Within r²SCAN+rVV10, tetragonal HfO2:Si (P42/nmc, Si at 6.25% of cations) (in-plane cell vectors of the polar phase's (111) plane scaled by -2% biaxial strain, own orientation of lowest energy, one special quasi-random Hf30Si2O64 cell) (remark: the tetragonal cell is distorted, and is tetragonal only on average) is found to have a Z*(Si), mean of 3.90 e, a Z*(Hf), mean of 5.15 e and a Z*(O), mean of -2.54 e. tetragonal ZrO2:Si (P42/nmc, Si at 6.25% of cations) (in-plane cell vectors of the polar phase's (001) plane scaled by -3% biaxial strain, own orientation of lowest energy, one special quasi-random Zr30Si2O64 cell) was studied in r²SCAN+rVV10 (remark: the tetragonal cell is distorted, and is tetragonal only on average), where its Z*(Si), mean equals 3.95 e, its Z*(Zr), mean equals 5.35 e and its Z*(O), mean equals -2.63 e.